{"compound": "MoWN2", "space_group": "P-3m1, No. 164", "method": "PET-OMAD-S (machine-learned potential)", "energy relative to the P-6m2 order with 12% unlike pairs [meV/atom]": 0.019}
{"compound": "TiMoN2", "space_group": "P-6m2", "system": "P-6m2 order with 6% unlike pairs", "method": "DFT-PBEsol", "remark": "doubtful: it includes the strain energy of another functional's geometry", "energy relative to the P-6m2 order with 12% unlike pairs [meV/atom]": 9.318}